Computed values

La7Ru4C9 in C2/m | r2SCAN meta-GGA | number of electrons in occupied 2p states per C atom: 3.1 | band center ε_2p − EF of occupied C states: -4.02 eV